## Rb2AsP2 (Fmmm), Pb substituting for As, 1 in 6
DFT (PBEsol) results
calculated largest eigenvalue gap in the neighborhood of the Fermi level: 0.460 eV
calculated occupied-unoccupied gap: 0.000 eV